decomposition AlCl2F* → AlClF* + Cl* over Al-terminated γ-TiAl(110) | rev-vdW-DF2 | Al-Cl distance in the transition state (breaking bond) 3.04 Å | magnitude of the transition state's imaginary frequency (rigid slab) 80 cm-1 | net Bader charge on the adsorbate in the transition state -1.49 e | zero-point correction to the forward barrier -0.01 eV
the reaction Al(CH3)2Cl2* → Al(CH3)2Cl* + Cl* on Al-terminated RuAl(100) | rev-vdW-DF2 | Al-Cl distance in the transition state (breaking bond) 3.49 Å | magnitude of the transition state's imaginary frequency (rigid slab) 31 cm-1 | net Bader charge on the adsorbate in the transition state -1.19 e | zero-point correction to the forward barrier -0.01 eV
decomposition of chemisorbed or physisorbed Al(CH2CHCH2)Cl2 to surface-bound Al(CH2CHCH2)Cl and Cl on Al/Co-terminated CoAl(110) | rev-vdW-DF2 | Al-Cl distance in the transition state (breaking bond) 2.55 Å | magnitude of the transition state's imaginary frequency (rigid slab) 72 cm-1 | net Bader charge on the adsorbate in the transition state -0.30 e | zero-point correction to the forward barrier -0.01 eV
cleavage of one Al–Cl bond in adsorbed Al(CH3CH(CH2)CH3)Cl2 to give adsorbed Al(CH3CH(CH2)CH3)Cl and Cl on Al-terminated Al3Ti(110) | rev-vdW-DF2 | Al-Cl distance in the transition state (breaking bond) 3.25 Å | magnitude of the transition state's imaginary frequency (rigid slab) 63 cm-1 | net Bader charge on the adsorbate in the transition state -1.34 e | zero-point correction to the forward barrier -0.01 eV
chlorine transfer from adsorbed Al(N(CH3)2)Cl to the Al/Rh-terminated RhAl(110) surface leaving adsorbed Al(N(CH3)2) | rev-vdW-DF2 | Al-Cl distance in the transition state (breaking bond) 2.78 Å | magnitude of the transition state's imaginary frequency (rigid slab) 82 cm-1 | net Bader charge on the adsorbate in the transition state 0.40 e | zero-point correction to the forward barrier -0.04 eV